Sr₂Si₃Al₅ [P4̄m2] by r2SCAN+rVV10 => enthalpy of formation -0.21 eV per atom
TiTa₂NbC₄ [Pmm2] by r2SCAN+SOC => enthalpy of formation -0.84 eV per atom
ZrSn₂Se₆ [C2/m] by DFT-LDA (remark: doubtful: it includes the strain energy of another functional's geometry) => enthalpy of formation -0.61 eV per atom
CsRb₂YI₆ [R3] by PET-MAD-S 1.6+D3(BJ) (machine-learned potential) => enthalpy of formation -1.92 eV per atom
Ni2Ge [Pmmn] by AM05 => enthalpy of formation -0.35 eV per atom; vs experiment: Ni2Ge (Pnma): formation enthalpy = -26.3 kcal/mol (298 K)
ScTaMo₄ [F4̄3m] by DFT (PBEsol) => enthalpy of formation -0.02 eV per atom
In2BNP2 [Cm] by HSE06 hybrid DFT (remark: doubtful: it includes the strain energy of another functional's geometry) => enthalpy of formation -0.10 eV per atom
Ca₂OsO₆ [P3̄] by r2SCAN+D3(BJ) => enthalpy of formation -2.08 eV per atom
CuAgHgI4 [I-4] by r2SCAN meta-GGA => enthalpy of formation -0.44 eV per atom
NaICl₂ [P6₃/mmc] by HSE06 hybrid DFT => enthalpy of formation -1.07 eV per atom
InB₂P₂Sb [P3m1] by r2SCAN+D4 (remark: doubtful: it includes the strain energy of another functional's geometry) => enthalpy of formation 0.17 eV per atom
Pd7Te [Fm-3m] by HSE06 hybrid DFT (remark: doubtful: it includes the strain energy of another functional's geometry) => enthalpy of formation -0.24 eV per atom
TiV5Al2C4 [P3m1] by HSE06 hybrid DFT (remark: doubtful: it includes the strain energy of another functional's geometry) => enthalpy of formation -0.71 eV per atom
Zr₃As [Pm3̄n] by optPBE-vdW => enthalpy of formation -0.40 eV per atom
MnAgZnIn [P4mm] by r2SCAN meta-GGA => enthalpy of formation -0.03 eV per atom
Ag₂CuGaF₆ [C2/m] by DFT (PBEsol) => enthalpy of formation -1.62 eV per atom